Sr2(NO3)(OH)3 [P-62m] by HSE06 -> calculated Eg (direct) 5.48 eV, density 3.52 g/cc, formation energy with respect to competing phases -10 meV/atom
ZnCs3Cl5 [I4/mcm] by HSE06 -> calculated Eg (direct) 5.79 eV
Cr5Mn2O12 [Cc] by r2SCAN+U -> calculated Eg (direct) 0.21 eV
WNbKO6 [Ima2] by HSE06 -> calculated Eg (direct) 4.46 eV
paraelectric SbSI by HSEsol -> calculated Eg (direct) 2.34 eV, calculated electronic band gap Eg with SOC included 1.99 eV, density 5.28 g/cc, formation energy with respect to competing phases -33 meV/atom; vs experimental value: smallest direct gap = 1.88 eV (paraelectric, along c, 298 K, E parallel to c, absorption edge), optical gap = 1.95 eV (paraelectric, 300 K, optical absorption edge), density = 5.33 g/cm³ (308 K, X-ray)
CsVF4 [P4/mmm] by HSE06 -> calculated Eg (direct) 3.63 eV, density 4.15 g/cc
LuTl2LiF6 [R-3m] by HSE06 -> calculated Eg (direct) 5.90 eV, calculated electronic band gap Eg with SOC included 5.54 eV, density 6.67 g/cc, formation energy with respect to competing phases 30 meV/atom
Ba2PdO2Cl2 [I4/mmm] by HSE06 -> calculated Eg (direct) 1.51 eV
AgCsH2 [Immm] by r²SCAN -> calculated Eg (direct) 2.28 eV
La2CsCl5 [I4/mcm] by HSE06+D3 -> calculated Eg (direct) 0.83 eV, density 4.32 g/cc, formation energy with respect to competing phases 71 meV/atom
AuKCO3 [Pmma] by HSE06+D3 -> calculated Eg (direct) 1.85 eV, density 5.52 g/cc, formation energy with respect to competing phases 22 meV/atom
Li7SbO6 [R3] by HSE06 -> calculated Eg (direct) 5.74 eV
Cs2AgBiI6 [Fm-3m] by HSE06 -> calculated Eg (direct) 2.39 eV
Ta2NiEuBa2O9 [P-3m1] by r2SCAN+U -> calculated Eg (direct) 0.46 eV
defect chalcopyrite Al2ZnSe4 by HSE06 -> calculated Eg (direct) 3.28 eV, density 4.23 g/cc, formation energy with respect to competing phases -18 meV/atom; vs experimental value: band gap = 3.68 eV (single crystal, 10 K, direct, from A exciton series limit, E||c, excitonic reflection spectra), density = 4.37 g/cm³ (chalcopyrite type)
LiScCuGa [F-43m] by r²SCAN -> calculated Eg (direct) 0.73 eV